Computed values

Task: estimate the PBE0-D3(BJ)//ωB97X-D3(BJ) result for hfac⁻ formation by DEA to gaseous Mn(OH)(1,1,1,5,5,5-hexafluoropentane-2,4-dionato), with Mn(OH) as the neutral co-fragment (hfac: hexafluoroacetylacetonato) (remark: not checked against measurements).
Answer: thermochemical onset at 0 K 0.62 eV